DFT results

r²SCAN predicts that Zn$_{3}$AuPtNiZr$_{3}$ (P$\bar{6}$, no. 174) has an optical absorption per unit volume of a small spherical particle in water between 400 and 700 nm of 14 μm²/μm³ and an optical absorption per unit volume of a small spherical particle in water between 700 and 1350 nm of 4.8 μm²/μm³.
r²SCAN predicts that Ta$_{2}$SrN$_{4}$ (Cmcm, no. 63) has a D$_{calc}$ of 9.57 g/cm^3.
HSE gives MnCu$_{2}$Cs$_{3}$Br$_{9}$ (P$\bar{3}$m1, no. 164) a computed spin-resolved band gap (one channel) of 3.62 eV.
r²SCAN gives Zn$_{2}$CuSr$_{2}$ (C2/m, no. 12) a stiffness coefficient c$_{11}$ of 46.7 GPa, a stiffness coefficient c$_{12}$ of 25.8 GPa, a stiffness coefficient c$_{13}$ of 24.4 GPa, a stiffness coefficient c$_{22}$ of 54.3 GPa, a stiffness coefficient c$_{23}$ of 29.0 GPa and a stiffness coefficient c$_{33}$ of 52.9 GPa.